DFT results

Ni2GeSi [Pmc21], +3% uniaxial strain along [100] | MACE-MPA-0 (machine-learned potential) | energy relative to the unstrained cell 2.168 meV/atom | uniaxial stress, positive in tension 1.866 GPa
beryllium zinc sulfide BeZnS2 [P3m1, No. 156], (0001)-plane biaxial strain: +3% | MACE-MPA-0 (machine-learned potential) | energy relative to the unstrained cell 15.12 meV/atom | mean in-plane stress, positive in tension 4.482 GPa
KLiNb2Se4 [P-3m1], +3% uniaxial strain along [11-20], other dimensions held | SevenNet-0 (machine-learned potential) | energy relative to the unstrained cell 6.891 meV/atom | uniaxial stress, positive in tension 3.511 GPa
SnGeSi2O8 [P1, No. 1], (001)-plane biaxial strain: -1.2% | DFT (PBEsol) | energy relative to the unstrained cell 0.766 meV/atom | mean in-plane stress, positive in tension -0.345 GPa
cobalt nickel silicide CoNi4Si10 [Immm, No. 71], under biaxial strain of +2% in the (010) plane, other dimensions fixed | DFT (PBEsol) | energy relative to the unstrained cell 11.05 meV/atom | mean in-plane stress, positive in tension 6.587 GPa
nickel tin antimonide Ni3Sn2Sb2 [Cm, No. 8], under biaxial strain of -2.4% in the (001) plane, other dimensions fixed | PET-OMat-S (machine-learned potential) | energy relative to the unstrained cell 15.81 meV/atom | mean in-plane stress, positive in tension -6.103 GPa
mullite-type Bi2Al4O9, under biaxial strain of -2.25% in the (001) plane, other dimensions fixed | DFT (PBEsol) (remark: doubtful) | energy relative to the unstrained cell 11.63 meV/atom
HfMo2N3 [C2/m], +2.4% biaxial strain in the (010) plane | PET-MAD-S 1.6 (machine-learned potential) | energy relative to the unstrained cell 21.04 meV/atom | mean in-plane stress, positive in tension 13.11 GPa